First-principles data

Calculations on an O atom (bonded to 1 In, 2 Ga and 1 Zn; 2.81 Å from the defect) at an O vacancy (charge 0; the missing O was bonded to 3 In; nearest metals In at 1.9 Å, In at 2.0 Å, In at 2.1 Å, Zn at 2.9 Å and Ga at 3.4 Å) in amorphous InGaZnO4 (cooled at 3 K/ps) with LAK on r2SCAN geometries (remark: such values missed their lab check; a learned potential made the glass) yield a ¹⁷O quadrupole coupling constant (C_Q) of 2.95 MHz.